Calculated properties

formula, space group, method, optical absorption edge at 1 μm⁻¹ (direct transitions only) [eV], calculated absorption onset relative to the band gap [eV], optical absorption edge at 10 μm⁻¹ (direct transitions only) [eV], direct absorption coefficient at 589 nm [per μm], theoretical maximum power conversion efficiency of a 0.5 μm thick solar cell from direct absorption [%]
rhombohedral barium hexafluorosilicate (BaSiF6), R-3m, r2SCAN shifted to the HSE06 gap, 10.91, 0.74, 11.43, 0.00, 0.0
trigonal BaZr(PO4)2, P-3, r2SCAN shifted to the HSE06 gap, 6.28, 0.03, 6.37, 0.00, 0.0
triclinic C16H12BrNO5S, P-1, r2SCAN+rVV10 shifted to the HSE06 gap, 3.51, 0.01, 3.60, 0.00, 1.2
monoclinic RbScSiO4, P2_1/m, r2SCAN shifted to the HSE06 gap, 6.22, 0.07, 6.79, 0.00, 0.0
triclinic C6H15Cl2N, P-1, r2SCAN+rVV10 shifted to the HSE06 gap, 6.17, 0.09, 7.61, 0.00, 0.0
C11H8N2S, P21, r2SCAN+rVV10 shifted to the HSE06 gap, 3.76, 0.06, 3.83, 0.00, 0.4
C26H24Cl6N2O2Pt, P-1, r2SCAN+rVV10 shifted to the HSE06 gap, 2.99, 0.16, 3.36, 0.00, 4.7
monoclinic LaAsO3, P2_1/c, r2SCAN shifted to the HSE06 gap, 4.92, 0.00, 5.35, 0.00, 0.0